At the r²SCAN level, triclinic SnV16S24 [P-1] shows an E_f of -1.2 eV per atom.
According to r²SCAN, Zr2Ru3OsSi2 [Pn-3m] has a calculated direct band gap of 0.39 eV.
At the r2SCAN+U level, rhombohedral Li3MgMnAl3O8 [R-3m] shows a modulus of rigidity (G) of 104 GPa and an elastic modulus of 256 GPa.
According to a hydrogen-like model (on r2SCAN's band mass), substitutional silicon on the gallium site (Si_Ga) in tetragonal In2GaAlAs4 [I-4] (remark: a hydrogen-like estimate) has a donor depth below Ec of 0.01 eV and a trap depth of the deepest defect level, relative to the nearest band edge of 0.01 eV.
According to r²SCAN, the (0001) surface of CoNi [R-3m] has a work function of 4.8 eV.
At the r²SCAN level, hexagonal AlTaN2 [P63/mmc] shows a crystal density of 10.41 g cm⁻³, an energy relative to competing phases of 114 meV atom⁻¹ and a cohesive energy Ec of 6.66 eV per atom.
According to r²SCAN, trigonal PdHfS2 [P3m1] has a V/N of 19 Å^3/atom.
At the HSE level, monoclinic W2SiS6 [P2] shows a calculated energy band gap of 2.2 eV.
At the r²SCAN level, a (0 1 0)-oriented orthorhombic Cs3ErAs2 surface [Pccm] (remark: 4f levels left out) shows a valence band maximum below the vacuum level of 1.6 eV.
According to r²SCAN, monoclinic Rh2Te2O6(TeO3) [Cc] has a bulk modulus K of 104 GPa.
According to r²SCAN, a (1 1 1)-oriented tetragonal La3Si6N11 surface [P4bm] (remark: from the mean of two faces 1.3 eV apart) has a semilocal ionisation potential IP = E_vac − EV of 5.00 eV and an electron affinity at the semilocal level of 1.55 eV.
According to HSE, CuAlSi2As4 [I-4] has a calculated direct band gap of 1.43 eV, a calculated Eg^SOC of 1.38 eV, a crystal density of 4.38 g cm⁻³ and an energy relative to competing phases of -11 meV atom⁻¹.
At the the Bethe-Salpeter equation (on r2SCAN's bands, from HSE06's gap) level, CrO3 [Ama2] (gap: HSE06) shows an excitation energy of the lowest bright exciton (using the HSE06 band gap) of 1.83 eV.
According to OFR2, monoclinic Pt8AlGe6As [Pm] has a crystal density of 13.43 g cm⁻³ and a DOS(EF) of 0.23 per eV per atom.
At the GGA-PBEsol level, tetragonal Y3Rh2 [P4/mbm] shows a bulk modulus K of 94 GPa.
At the r2SCAN0 level, cubic Mg16Si7PoO32 [P-43m] shows a crystal density of 4.05 g cm⁻³ and an energy relative to competing phases of 66 meV atom⁻¹.